Simulation summary

rutile TiO2 with 1 B for Ti and 1 interstitial H in 8 formula units, lowest arrangement found, stress-free, space group P1, the ideal rutile cell's axes a ≤ b, single domain at 0 K and fixed strain | DFT (LDA) (remark: the same calculation in r2SCAN+rVV10 missed its lab check; the cell is polar, so this may be a frozen ferroelectric's response; undoped rutile TiO2 comes out much too soft) | isotropic average of the static dielectric tensor 74.5 | static dielectric constant along a 73.2 | b-axis static dielectric constant 81.7 | static permittivity parallel to the c axis 68.7
SrHfO₃ perovskite (2 Ta_Hf + 1 Sr vacancy per 8 f.u.), minimum-energy configuration among those sampled, fully optimized, P1 symmetry, a ≤ b ≤ c in pseudocubic notation, monodomain, clamped-cell response at 0 K | DFT (LDA) (remark: the same calculation in r2SCAN+rVV10 missed its lab check; the cell is polar, so this may be a frozen ferroelectric's response) | isotropic average of the static dielectric tensor 33.8 | static dielectric constant along a 34.2 | b-axis static dielectric constant 35.0 | static permittivity parallel to the c axis 32.2
polar orthorhombic (Pca21) Hf0.5Zr0.5O2 with uncompensated vacancies on 1.56% of the O sites, (111) film at +2% biaxial strain, one quasi-random Hf16Zr16O63 cell | DFT (r2SCAN) (remark: not checked against measurements) | ⟨ε^S⟩, static relative permittivity 26.4 | through-thickness static dielectric constant at fixed strain 24.9 | ε∞ (mean) 5.05 | εaa(0) at fixed strain, a being the long axis 21.9 | constant-strain static dielectric constant, b-axis component 28.8 | static dielectric constant along the polar c axis at fixed strain 28.5
Ce-doped monoclinic HfO₂ (P21/c) with 6.25% of cation sites substituted, epitaxially strained to the (111) plane of the polar phase at -1% biaxial strain, in its own lowest-energy orientation, single Hf₃₀Ce₂O₆₄ SQS | DFT (r2SCAN) (remark: not checked against measurements; the monoclinic phase is strongly distorted) | ⟨ε^S⟩, static relative permittivity 26.0 | clamped out-of-plane static permittivity, long axis ≈55° and twofold axis ≈55° from the film normal, normal within its acute angle 23.2 | ε∞ (mean) 4.67 | minimum principal static dielectric constant (clamped, constant strain) 16.2 | middle principal static relative permittivity at fixed strain 23.7 | highest principal component of the static clamped-strain permittivity 38.0
polar orthorhombic (Pca21) HfO2 with Gd on 6.25% of the cation sites and F on 3.12% of the anion sites, stress-free, one quasi-random Hf30Gd2O62F2 cell | DFT (LDA) | ⟨ε^S⟩, static relative permittivity 20.9 | εaa(0) at fixed strain, a being the long axis 18.6 | constant-strain static dielectric constant, b-axis component 22.9 | static dielectric constant along the polar c axis at fixed strain 21.2
polar Pca2₁ phase of Hf₀.₅Zr₀.₅O₂ with 12.5 cat.% La and 12.5 cat.% Ta, relaxed lattice parameters and positions (zero stress), one Hf₁₂Zr₁₂La₄Ta₄O₆₄ SQS, no configurational averaging | DFT (LDA) | ⟨ε^S⟩, static relative permittivity 30.5 | εaa(0) at fixed strain, a being the long axis 23.0 | constant-strain static dielectric constant, b-axis component 30.2 | static dielectric constant along the polar c axis at fixed strain 38.4
vacancy-compensated Gd-doped Pca2₁ ZrO₂, Gd on 6.25% of cation sites and vacancies on 1.56% of O sites, (111) growth plane, 0% biaxial strain, disorder represented by a single quasi-random Zr₃₀Gd₂O₆₃ supercell | DFT-PBEsol (remark: not checked against measurements) | ⟨ε^S⟩, static relative permittivity 27.8 | through-thickness static dielectric constant at fixed strain 27.0 | ε∞ (mean) 5.42 | εaa(0) at fixed strain, a being the long axis 22.5 | constant-strain static dielectric constant, b-axis component 29.0 | static dielectric constant along the polar c axis at fixed strain 31.9
polar Pca2₁ phase of ZrO₂ with 12.5 cat.% Lu and 12.5 cat.% Nb, relaxed lattice parameters and positions (zero stress), one Zr₂₄Lu₄Nb₄O₆₄ SQS, no configurational averaging | DFT (LDA) | ⟨ε^S⟩, static relative permittivity 25.6 | εaa(0) at fixed strain, a being the long axis 22.4 | constant-strain static dielectric constant, b-axis component 28.1 | static dielectric constant along the polar c axis at fixed strain 26.2
rutile-phase TiO₂, (101) film strained 50% of the way to the lattice of IrO2, space group P21/c, the ideal rutile cell's axes, single domain at 0 K and fixed strain | DFT-PBEsol (remark: the same calculation in r2SCAN+rVV10 missed its lab check; functionals disagree over twofold along one direction; undoped rutile TiO2 comes out much too soft) | isotropic average of the static dielectric tensor 540 | out-of-plane static dielectric constant 850 | static dielectric constant along a 429 | b-axis static dielectric constant 285 | static permittivity parallel to the c axis 900
periodic (100) heterostructure of rutile-structured TiO₂ and GeO₂, cation planes per layer: 3/1, stress-free, SG P2/m, axes: ideal rutile, single domain, const. strain, T = 0 K | DFT-PBEsol (remark: the same calculation in r2SCAN+rVV10 missed its lab check; undoped rutile TiO2 comes out much too soft) | isotropic average of the static dielectric tensor 178 | out-of-plane static relative permittivity 56.3 | static dielectric constant along a 56.4 | b-axis static dielectric constant 71.9 | static permittivity parallel to the c axis 407
polar Pca2₁ phase of ZrO₂ with 6.25 cat.% Gd and 6.25 cat.% Nb, relaxed lattice parameters and positions (zero stress), one Zr₂₈Gd₂Nb₂O₆₄ SQS, no configurational averaging | DFT (r2SCAN) | ⟨ε^S⟩, static relative permittivity 27.4 | εaa(0) at fixed strain, a being the long axis 22.7 | constant-strain static dielectric constant, b-axis component 29.8 | static dielectric constant along the polar c axis at fixed strain 29.6
(Gd, Nb)-codoped t-ZrO₂ (P42/nmc) with dopants on 3.12% and 3.12% of cation sites, respectively, relaxed lattice parameters and positions (zero stress), one Zr₃₀GdNbO₆₄ SQS, no configurational averaging | DFT (LDA) (remark: the same calculation in r2SCAN+rVV10 missed its lab check) | ⟨ε^S⟩, static relative permittivity 39.9 | minimum principal static dielectric constant (clamped, constant strain) 21.4 | middle principal static relative permittivity at fixed strain 46.2 | highest principal component of the static clamped-strain permittivity 52.0
tetragonal (P42/nmc) HfO2 with La on 6.25% of the cation sites and Mo on 3.12% of the cation sites, stress-free, one quasi-random Hf29La2MoO64 cell | DFT-PBEsol (remark: the same calculation in r2SCAN+rVV10 missed its lab check; the tetragonal cell is distorted, and is tetragonal only on average) | ⟨ε^S⟩, static relative permittivity 37.3 | minimum principal static dielectric constant (clamped, constant strain) 24.4 | middle principal static relative permittivity at fixed strain 38.1 | highest principal component of the static clamped-strain permittivity 49.5
vacancy-compensated Lu-doped Pca2₁ Hf₀.₅Zr₀.₅O₂, Lu on 18.8% of cation sites and vacancies on 4.69% of O sites, relaxed lattice parameters and positions (zero stress), one Hf₁₃Zr₁₃Lu₆O₆₁ SQS, no configurational averaging | hybrid DFT (HSE06) (remark: the polar phase is strongly distorted) | ⟨ε^S⟩, static relative permittivity 23.5 | εaa(0) at fixed strain, a being the long axis 20.6 | constant-strain static dielectric constant, b-axis component 23.8 | static dielectric constant along the polar c axis at fixed strain 26.1
perovskite SrTiO3 with 1 In for Ti and 1 interstitial H in 4 formula units, lowest arrangement found, stress-free, space group P1, pseudocubic axes a ≤ b ≤ c, single domain at 0 K and fixed strain | DFT-PBEsol (remark: the same calculation in r2SCAN+rVV10 missed its lab check; a very soft mode makes the permittivity uncertain along one axis; functionals disagree over twofold along one direction; the cell is polar, so this may be a frozen ferroelectric's response; omits the quantum motion that keeps real SrTiO3 non-polar) | isotropic average of the static dielectric tensor 138 | static dielectric constant along a 64.1 | b-axis static dielectric constant 327 | static permittivity parallel to the c axis 23.6
8-formula-unit anatase TiO₂ cell containing 1 Pb_Ti and 1 oxygen vacancy (V_O), most stable configuration found, fully relaxed cell, monoclinic Cm, parent anatase axes with a ≤ b, monodomain, constant strain, T = 0 K | r2SCAN+rVV10 with PBEsol's Born charges and ε∞ (remark: this method missed its lab check; the anatase cell is partly reconstructed; the cell is polar, so this may be a frozen ferroelectric's response) | isotropic average of the static dielectric tensor 31.5 | static dielectric constant along a 40.4 | b-axis static dielectric constant 29.9 | static permittivity parallel to the c axis 24.3